DFT results

1. B2 RuAl (110) surface, 10.5 Å thick: PET-MAD-S 1.6 (machine-learned potential) specific surface energy 2.46 J m-2
2. Si2CGe (11-20) surface (R3m, no. 160), 8.4 Å thick: PBEsol (remark: doubtful: the cells may differ in a second way, such as a distortion that only some of them made, so their differences needn't come from the stated change) specific surface energy 0.65 J m-2
3. IrCuAl2 (110) surface (P4/mmm, no. 123), 8.4 Å thick: PBEsol specific surface energy 1.61 J m-2
4. orthorhombic SnS (010) surface (Pnma, no. 62), 8.1 Å thick: PET-OMAD-S (machine-learned potential) specific surface energy 0.40 J m-2
5. IrPtSi2 (010) surface (Pmc21, no. 26), 18.1 Å thick: rev-vdW-DF2 (remark: doubtful: it includes the strain energy of another functional's geometry) specific surface energy 2.42 J m-2
6. Ag (Fm-3m), (001) surface, 4.1 Å film: PET-OMAD-S (machine-learned potential) specific surface energy 1.17 J m-2; vs measured: Ag (Fm-3m): mean surface energy = 1.14 J/m²
7. NiSi2 (111) surface (Fm-3m, no. 225), 6.2 Å thick: LDA (VWN) (remark: doubtful: it includes the strain energy of another functional's geometry) specific surface energy 1.32 J m-2
8. Pb2P2S7 (C2), (001) surface, 21.8 Å film: PBEsol specific surface energy 0.11 J m-2
9. Al2Ga2P2AsSb (010) surface (Cm, no. 8), 8.0 Å thick: CHGNet 0.3.0+D3(BJ) (machine-learned potential) specific surface energy 0.62 J m-2
10. chalcopyrite LiGaSe2 (110) surface, 6.2 Å thick: MACE-MPA-0 (machine-learned potential) specific surface energy 0.39 J m-2
11. B1 AlN (110) surface, 15.7 Å thick: SevenNet-l3i5 (machine-learned potential) specific surface energy 3.01 J m-2
12. B2 NiAl (110) surface, 12.1 Å thick: PBEsol specific surface energy 1.83 J m-2